Calculated properties

When rhombohedral CuFeF₆ (R3̄, #148) is calculated with r²SCAN+U, the energy above hull is 0.0 meV/atom and the density is 4.07 g/cm³.